DFT results

Al₉Co₂ [P2₁/c, monoclinic] / DFT-r2SCAN / r2SCAN electron-phonon resistivity at 300 K in the lowest-resistivity direction: 18.29 micro-ohm cm
BeHf₂C₂ [R3m, rhombohedral] / DFT-r2SCAN / r2SCAN electron-phonon resistivity at 300 K in the lowest-resistivity direction: 11.40 micro-ohm cm / maximum-to-minimum directional resistivity ratio from the r²SCAN functional: 1.07 / Ziman resistivity ρ_e-ph at T = 77 K (r²SCAN): 0.98 micro-ohm cm / phonon-limited temperature coefficient of resistivity α (300 K): 0.492 % per K / electron transport lifetime τ_tr at 300 K (Drude model, r2SCAN): 33.1 fs / plasma energy ħω_p (r2SCAN): 3.51 eV
Cu3SiS4 [I-42m] / DFT-r2SCAN / r2SCAN electron-phonon resistivity at 300 K in the lowest-resistivity direction: 58.03 micro-ohm cm / maximum-to-minimum directional resistivity ratio from the r²SCAN functional: 1.05 / Ziman resistivity ρ_e-ph at T = 77 K (r²SCAN): 8.71 micro-ohm cm / phonon-limited temperature coefficient of resistivity α (300 K): 0.387 % per K / electron transport lifetime τ_tr at 300 K (Drude model, r2SCAN): 12.2 fs / plasma energy ħω_p (r2SCAN): 2.61 eV
ZrNbBeB3 [P3m1] / DFT-r2SCAN / r2SCAN electron-phonon resistivity at 300 K in the lowest-resistivity direction: 10.70 micro-ohm cm / maximum-to-minimum directional resistivity ratio from the r²SCAN functional: 1.51 / Ziman resistivity ρ_e-ph at T = 77 K (r²SCAN): 0.66 micro-ohm cm / phonon-limited temperature coefficient of resistivity α (r2SCAN, 300 K): 0.509 % per K / electron transport lifetime τ_tr at 300 K (Drude model, r2SCAN): 42.9 fs / plasma energy ħω_p (r2SCAN): 3.08 eV
SnHf₄Ge₃Te₄ [P-42m, tetragonal] / DFT-r2SCAN / r2SCAN electron-phonon resistivity at 300 K in the lowest-resistivity direction: 13.20 micro-ohm cm / maximum-to-minimum directional resistivity ratio from the r²SCAN functional: 11.80 / Ziman resistivity ρ_e-ph at T = 77 K (r²SCAN): 2.95 micro-ohm cm / phonon-limited temperature coefficient of resistivity α (r2SCAN, 300 K): 0.362 % per K / electron transport lifetime τ_tr at 300 K (Drude model, r2SCAN): 24.1 fs / plasma energy ħω_p (r2SCAN): 3.27 eV
Pd3Au2Cd [Cmmm] / DFT-r2SCAN / r2SCAN electron-phonon resistivity at 300 K in the lowest-resistivity direction: 2.69 micro-ohm cm / maximum-to-minimum directional resistivity ratio from the r²SCAN functional: 1.52 / Ziman resistivity ρ_e-ph at T = 77 K (r²SCAN): 0.59 micro-ohm cm / phonon-limited temperature coefficient of resistivity α (r2SCAN, 300 K): 0.349 % per K / electron mean free time in the Drude model at 300 K: 51.6 fs / plasma energy ħω_p (r2SCAN): 5.53 eV
SnAu₂Y₂ [P4₂/mnm, tetragonal] / DFT-r2SCAN / r2SCAN electron-phonon resistivity at 300 K in the lowest-resistivity direction: 30.32 micro-ohm cm / maximum-to-minimum directional resistivity ratio from the r²SCAN functional: 1.84 / Ziman resistivity ρ_e-ph at T = 77 K (r²SCAN): 9.56 micro-ohm cm / phonon-limited temperature coefficient of resistivity α (r2SCAN, 300 K): 0.342 % per K / electron transport lifetime τ_tr at 300 K (Drude model, r2SCAN): 10.3 fs / plasma energy ħω_p (r2SCAN): 3.31 eV
V₃Ta₂Si [P6₃/mmc, hexagonal] / DFT-r2SCAN / r2SCAN electron-phonon resistivity at 300 K in the lowest-resistivity direction: 50.60 micro-ohm cm / maximum-to-minimum directional resistivity ratio from the r²SCAN functional: 1.80 / Ziman resistivity ρ_e-ph at T = 77 K (r²SCAN): 9.69 micro-ohm cm / phonon-limited temperature coefficient of resistivity α (r2SCAN, 300 K): 0.375 % per K / electron transport lifetime τ_tr at 300 K (Drude model, r2SCAN): 5.8 fs / plasma energy ħω_p (r2SCAN): 3.44 eV
Ni₅PrP₂ [Immm, orthorhombic] / DFT-r2SCAN / r2SCAN electron-phonon resistivity at 300 K in the lowest-resistivity direction: 44.89 micro-ohm cm
Ho₃N₂ [P-3m1, trigonal] / DFT-r2SCAN / r2SCAN electron-phonon resistivity at 300 K in the lowest-resistivity direction: 18.17 micro-ohm cm
Ag₂Hf₄ScB₈ [P3m1, trigonal] / DFT-r2SCAN / r2SCAN electron-phonon resistivity at 300 K in the lowest-resistivity direction: 21.46 micro-ohm cm / maximum-to-minimum directional resistivity ratio from the r²SCAN functional: 1.85 / Ziman resistivity ρ_e-ph at T = 77 K (r²SCAN): 3.48 micro-ohm cm / phonon-limited temperature coefficient of resistivity α (r2SCAN, 300 K): 0.416 % per K / electron mean free time in the Drude model at 300 K: 19.6 fs / plasma energy ħω_p (r2SCAN): 3.14 eV
BeTi₃B₄C [Amm2, orthorhombic] / DFT-r2SCAN / r2SCAN electron-phonon resistivity at 300 K in the lowest-resistivity direction: 10.25 micro-ohm cm / maximum-to-minimum directional resistivity ratio from the r²SCAN functional: 1.43 / Ziman resistivity ρ_e-ph at T = 77 K (r²SCAN): 0.38 micro-ohm cm / phonon-limited temperature coefficient of resistivity α (300 K): 0.525 % per K / electron transport lifetime τ_tr at 300 K (Drude model, r2SCAN): 46.8 fs / plasma energy ħω_p (r2SCAN): 3.00 eV
Zr₂B₂N [R-3m, rhombohedral] / DFT-r2SCAN / r2SCAN electron-phonon resistivity at 300 K in the lowest-resistivity direction: 12.08 micro-ohm cm / maximum-to-minimum directional resistivity ratio from the r²SCAN functional: 1.06 / ρ_ph(77 K) from Ziman's resistivity formula: 0.82 micro-ohm cm / phonon-limited temperature coefficient of resistivity α (r2SCAN, 300 K): 0.470 % per K / electron transport lifetime τ_tr at 300 K (Drude model, r2SCAN): 11.3 fs / plasma energy ħω_p (r2SCAN): 5.88 eV
Sc₃N₂ [P-3m1, trigonal] / DFT-r2SCAN / r2SCAN electron-phonon resistivity at 300 K in the lowest-resistivity direction: 15.11 micro-ohm cm / maximum-to-minimum directional resistivity ratio from the r²SCAN functional: 5.63 / ρ_ph(77 K) from Ziman's resistivity formula: 0.88 micro-ohm cm / phonon-limited temperature coefficient of resistivity α (r2SCAN, 300 K): 0.481 % per K / electron transport lifetime τ_tr at 300 K (Drude model, r2SCAN): 22.1 fs / plasma energy ħω_p (r2SCAN): 3.26 eV
TaScB₄ [Immm, orthorhombic] / DFT-r2SCAN / r2SCAN electron-phonon resistivity at 300 K in the lowest-resistivity direction: 6.65 micro-ohm cm / maximum-to-minimum directional resistivity ratio from the r²SCAN functional: 1.15 / Ziman resistivity ρ_e-ph at T = 77 K (r²SCAN): 0.54 micro-ohm cm / phonon-limited temperature coefficient of resistivity α (r2SCAN, 300 K): 0.501 % per K / electron transport lifetime τ_tr at 300 K (Drude model, r2SCAN): 34.1 fs / plasma energy ħω_p (r2SCAN): 4.51 eV